First-principles data

With PBEsol, we obtain for SiO2: α-quartz with 1 B and 2 N added, and 1 O and 1 Si removed, structure a84376 an energy change from the start of -1.59 eV. Calculations on Si: the Si(001) surface with 1 C, 1 O and 2 H added, structure 7da7ba with PBEsol yield an energy change from the start of -0.16 eV. Calculations on HfO2: monoclinic HfO2 with 3 O added, in charge state −2, structure 2a8e43 with PBEsol yield an energy change from the start of -0.66 eV. Calculations on SiC: 4H-SiC with 2 C and 1 O added, and 1 Si removed, in charge state −1, structure cd7d46 with PBEsol yield an energy change from the start of -12.94 eV.